DFT results

| Compound | Symmetry | System | Functional | Remark | Result |
|---|---|---|---|---|---|
| bixbyite In2O3 | Ia-3 | C on O's site next to F on O's site, charge +1 | r²SCAN | - | Bader charge of O (one atom 4.2 Å from the defect's centre) -1.28 e; Bader charge of O (mean over 2 atoms 5.4 Å from the defect's centre) -1.27 e; Bader charge of O (one atom 5.5 Å from the defect's centre) -1.28 e; Bader charge of In (one atom 5.6 Å from the defect's centre) 1.88 e |
| uncovered (111) face of aluminum | - | O atom (in CO; bonded to C) of the adsorbed product of the step Ru(dmbd)(CO)3 → Ru(dmbd)(CO)2* + CO* (dmbd = 2,3-dimethylbutadiene), coverage 0.91 per nm² | RPBE ΔSCF on r²SCAN+rVV10 geometries | its lab check passed, but had no case like this; the product may have lower forms | core-level O 1s binding energy (from the Fermi level, calibrated to one measured line) 532.51 eV |
| symmetric (112)[1-10] tilt GB in CuAl2 (θ phase) decorated with C interstitials | - | 1.21 solute atoms per nm² | r²SCAN | may include another fault beside the boundary; a lower structure may exist | shortest C-Al distance 1.95 Å; expansion normal to the boundary, relative to the clean one 0.07 Å |
| 3C-SiC | F-43m | Be on the C site (Be_C), neutral, 2 unpaired electrons, 1e20 defects/cm³ | r²SCAN + T-matrix and Boltzmann transport | this method missed its lab check; leaves out scattering by the defect's spin or reorientation; may not be converged in the phonon mesh | lattice thermal conductivity at 300 K (free paths limited by boundaries to 20 nm) 26.7 W/(m K); lattice thermal conductivity at 300 K (free paths limited by boundaries to 100 nm) 51.6 W/(m K); lattice thermal conductivity at 300 K (free paths limited by boundaries to 1000 nm) 77.9 W/(m K) |
| amorphous 10:1:1 indium-gallium-zinc oxide | - | O atom (bonded to 2 In and 2 Zn; 2.55 Å from the defect) at interstitial H (charge -1; as a hydroxyl; nearest metals In at 2.5 Å, In at 2.6 Å, In at 2.8 Å, In at 2.8 Å and Zn at 3.4 Å) | r²SCAN | such values missed their lab check; a learned potential made the glass; it may ionize in a larger cell; metals trap two of the electrons, and in HSE06 such forms are almost never as stable as charge +1 | quadrupole coupling C_Q of ¹⁷O 1.71 MHz; field-gradient asymmetry η 0.29 |
| gas-phase dissociation B(allyl)Me2⁻ → B(allyl)Me⁻ + CH3 | - | - | ωB97M-V//ωB97X-D3(BJ) | not checked against measurements; the ion is at best metastable | dissociation energy at 0 K 1.86 eV |
| NiAl (CsCl-type) Σ7(321)[-111] STGB with S substituted for Ni | - | 3.26 solute atoms per nm² | LAK + Landauer transport | the same calculation in r2SCAN missed its lab check on pure metals' clean boundaries; the solute changed the boundary's structure; may not be converged | specific resistance added to the clean boundary's 0.765 fΩ m²; specific resistance 1.56 fΩ m²; mean electron reflection probability 61.9 %; Landauer conductance per area 0.3978 ×10¹⁵ S/m² |
| an extra La atom in hydrogenated amorphous silicon carbonitride (SiCN:H) with 39% H | - | charge +1, Fermi level at mid-gap, mean over cells' lowest sites | r²SCAN | not checked against measurements; the glass is a bond-switching model | solution energy (against bulk La) -0.88 eV; solution energy (against a free La atom) -4.81 eV |
| perovskite LaAlO3 | - | (001) film at +2% biaxial strain, space group Imma, pseudocubic axes a ≤ b | GGA-PBEsol | not checked against measurements | lattice constant a 3.855 Å; lattice constant b 3.855 Å; lattice constant c 3.718 Å; volume per formula unit 55.25 Å³; mean bond angle at the anions that join octahedra 166.7 degrees |
| Al-doped HfO2/SiO2 gate stack on Si(001) | - | O atom (bonded to 1 Si at 1.60 Å and 1 Al at 1.80 Å with an angle of 141°; 0.7 Å into the amorphous HfO2 from the SiO2/HfO2 interface nearest the channel's upper face) in a stack | HSE | one small model of the interface | intrinsic-atomic-orbital (IAO) charge of O (ground state) -0.94 e |
| single-layer GeSe with the SnS-type structure | - | at -2% strain along the zigzag axis with the other axis held, relaxed from a polar start | HSE06 on r²SCAN+rVV10 geometries | not checked against measurements | in-plane 2D polarization 509 pC/m; effective charge of a metal atom over its polar displacement 4.8 e |
| amorphous InGaZnO4 (cooled at 3 K/ps) | - | O atom (bonded to 1 In, 1 Ga and 2 Zn; 2.74 Å from the defect) at an O vacancy holding one H (charge +1; as H on metal; the missing O was bonded to 2 Ga and 1 Zn; nearest metals Ga at 1.8 Å, Ga at 2.0 Å, Zn at 2.7 Å, Zn at 2.9 Å and Zn at 3.2 Å) | r²SCAN | not checked against measurements; a learned potential made the glass; without the cell's charged background, about 0.2 eV higher per unit of positive charge; with the core hole its sign may differ | initial-state O 1s binding-energy shift (relative to its element's mean in the defect-free film) 0.29 eV; initial-state O 1s binding-energy shift (relative to the same atom without the defect) 0.10 eV |
| HfO2 (amorphous, surface OH: 6.7 nm⁻²) | - | band of the O-H stretch of OH bonded to two Hf (the highest in wavenumber of 3 such; one mode per cell), 1.2 nm² cell | GGA-PBEsol | not checked against measurements; one small patch, and a learned potential made the glass; rough, from few k-points | infrared intensity (per cell, summed over both in-plane directions) 7.0 km/mol |
| clean m-ZrO2(-111) | - | surface Zr atom (bonded to 5 O, and to F of the adsorbate; 1.4 Å below the adsorbate-free surface's top heavy atom) beside reacted XeF2 (split into Xe (on Zr) and 2 × F (on Zr)), coverage 0.75 per nm² | r²SCAN ΔSCF on r²SCAN+rVV10 geometries | its lab check passed, but had no case like this; its calibration, in a metal, may not carry over; other products may be lower; less sure for a transition metal in a compound | core-level Zr 3d5/2 binding energy (from the vacuum level of the adsorbate-free surface, calibrated to one measured line) 186.83 eV |
| gas-phase dissociative electron attachment e⁻ + n-C3F7 → CF3CF2CF + F⁻ | - | parent molecule: heptafluoropropyl radical | ωB97M-V//ωB97X-D3(BJ) | not checked against measurements | thermochemical threshold energy at 0 K 1.39 eV |
| missing calcium atom on the R-3m CaSi2(10-11) surface terminated by a mixed calcium–silicon layer | - | ideal cut, lowest-energy termination | GGA-PBEsol | not checked against measurements; this ideal face wouldn't be stable in equilibrium | effective formation energy (against the bulk, stoichiometric crystal at 300 °C) 0.23 eV |
| tetragonal (P42/nmc) Hf0.5Zr0.5O2 with Ba on 3.12% of the cation sites and compensating vacancies on 1.56% of the O sites | - | clamped to the polar phase's (001) plane at -3% biaxial strain, in its own lowest orientation, one quasi-random Zr16Hf15BaO63 cell | r²SCAN+rVV10 | not checked against measurements; the tetragonal cell is distorted, and is tetragonal only on average | shortest edge of the pseudocubic cell 4.891 Å; middle edge of the pseudocubic cell 5.114 Å; longest edge of the pseudocubic cell 5.284 Å |
| wurtzite BeO | P63mc | interstitial Si atom (Si_i) | r²SCAN with HSE06 band edges | a lower state may be missing; the host's gap may be too narrow | transition level above valence band (0/-1) 6.62 eV; transition level below conduction band (0/-1) 2.94 eV; transition level above valence band (-1/-2) 7.33 eV; transition level below conduction band (-1/-2) 2.23 eV |
| 5-layer stack of WS2 in AbA BcB CbC BaB AbA stacking | - | sites lettered from the bottom, anions in capitals | DFT-LDA | not checked against measurements | lattice constant (fixed at the lone layer's) 3.131 Å; electrostatic potential step (vacuum above minus below) -158.7 mV; out-of-plane 2D polarization (positive upward) -1.405 pC/m |
| unimolecular decomposition YCl2⁻ → Cl + YCl⁻ in vacuum | - | - | ωB97M-V//ωB97X-D3(BJ) | not checked against measurements | dissociation energy at 0 K 5.94 eV |
| SiMe2Cl2 adsorbed on bare TiN(100) | - | coverage 0.86 per nm², intact | r²SCAN+rVV10 | partly dissociated, with a bond stretched by over 18%; at best metastable, as a reacted form is lower in r2SCAN+rVV10 | shortest bond from adsorbate Cl to surface Ti 2.51 Å; shortest bond from adsorbate Si to surface N 1.75 Å; largest change in Si-Cl bond length on adsorption 0.371 Å; largest change in Si-C bond length on adsorption 0.034 Å |
| reactant complex of the gas-phase ligand exchange Si(CH3)3(N(CH3)2) + Al(CH3)3 → Si(CH3)4 + Al(N(CH3)2)(CH3)2 | - | singlet | PW6B95-D3(BJ)//ωB97X-D3(BJ) | not checked against measurements | enthalpy at 298 K relative to the separated reactants -101.0 kJ/mol |
| In,Ta-codoped polar orthorhombic ZrO2 (Pca2₁) with 12.5% In and 12.5% Ta on the cation sites | - | stress-free, one quasi-random Zr24In4Ta4O64 cell, single domain, axis 1 the long one and 3 along the polarization as counted from fluorite | GGA-PBEsol | not checked against measurements | elastic constant C44 78 GPa; elastic constant C55 75 GPa; elastic constant C66 111 GPa |
| tetragonal Sc2Ni2Sn | P4/mbm | r2SCAN structure | HSE06 + Boltzmann transport with a constant mean free path | the same calculation in r2SCAN missed its lab check; the mean Hall coefficient's sign depends on the scattering that is assumed; so anisotropic that a polycrystal's value can lie far from the mean | ordinary weak-field Hall coefficient at 295 K (negative if electron-like) (field along a) -0.759 ×10⁻¹⁰ m³/C; ordinary weak-field Hall coefficient at 295 K (negative if electron-like) (field along c) -10.3 ×10⁻¹⁰ m³/C; ordinary weak-field Hall coefficient at 295 K (negative if electron-like) (averaged over directions) -3.94 ×10⁻¹⁰ m³/C |